{"formula": "Ca2AuCuP2", "sg": "P-6m2", "xc": "DFT-PBEsol", "remark": "without LO-TO splitting", "highest zone-center phonon [cm⁻¹]": 306}
{"formula": "orthorhombic Ag2PdPt5", "sg": "#38", "xc": "DFT-PBEsol", "density of states within about 0.4 eV of the Fermi level [states/eV per atom]": 1.089, "shear modulus (Hill average) [GPa]": 63.75, "Young's modulus (Hill average) [GPa]": 174.7, "highest zone-centre vibration of the computed cell [cm⁻¹]": 210.6, "energy of mixing from Ag3Pt5 and Pd3Pt5 in the Amm2 structure [meV/atom]": -8.349, "Poisson's ratio (Hill average)": 0.370}
{"formula": "trigonal Hg3S2Te", "sg": "#156", "xc": "Stillinger-Weber (force field)", "volume [Å³ per atom]": 27.6}
{"formula": "LaYO3", "sg": "P3m1", "case": "-1.5% biaxial strain in the (0001) plane", "xc": "DFT-r2SCAN", "remark": "without LO-TO splitting", "highest zone-center phonon [cm⁻¹]": 492}
{"formula": "AlB2-type TaB2", "sg": "P6/mmm", "xc": "DFT-PBEsol", "lowest optical phonon at the zone centre (negative if imaginary) [cm⁻¹]": 414.3}
{"formula": "tetragonal Ag2Rh5", "sg": "#139", "case": "+3% uniaxial strain along [001], other dimensions held", "xc": "r2SCAN+D3(BJ)-ATM", "calculated band gap [eV]": 0.00}
{"formula": "monoclinic mercury(II) cyanamide", "sg": "#14", "case": "+3% biaxial strain in the (010) plane", "xc": "DFT-HSE06", "calculated smallest direct gap [eV]": 3.573}
{"formula": "NaAg4Br5", "sg": "I4/mmm", "case": "+1.6% biaxial strain in the (001) plane, other dimensions held", "xc": "MACE-MPA-0 (machine-learned potential)", "lowest optical phonon at the zone centre (negative if imaginary) [cm⁻¹]": 19.29}
{"formula": "tetragonal LaBiO2S", "sg": "#107", "xc": "DFT-r2SCAN", "lowest optical phonon at the zone centre (negative if imaginary) [cm⁻¹]": 77.33}
{"formula": "cubic Rb2PdAuF6", "sg": "#225", "xc": "DFT-PBEsol", "formation energy [eV per atom]": -1.74}
{"formula": "cubic CoPd7", "sg": "#225", "xc": "EAM (force field)", "bulk modulus [GPa]": 202}
{"formula": "monoclinic MgAs2O6", "sg": "#12", "case": "on the lattice of MgV2O6", "xc": "HSE12s+SOC", "calculated band gap [eV]": 4.56}